DFT results

* surface decomposition of CH3NCH2* to CH2NCH2* + H* on the Si termination of tetragonal-phase WSi2(112): r2SCAN+rVV10//rev-vdW-DF2 (remark: the same calculation in rev-vdW-DF2 missed its lab check; the surface itself rearranges) activation barrier relative to the adsorbed reactant 0.68 eV
* InGaZnO4 with an amorphous structure, Ga atom (bonded to 4 O; to 5 O without the defect; 2.48 Å from the defect) at an O vacancy (charge 0; the missing O was bonded to 2 Ga and 1 Zn; nearest metals Ga at 1.3 Å, Zn at 1.9 Å, Ga at 2.5 Å, Ga at 3.1 Å and Zn at 3.4 Å): HSE06 on r2SCAN geometries (remark: such values missed their lab check; a learned potential made the glass) quadrupole interaction constant C_Q of the ⁷¹Ga nucleus 11.5 MHz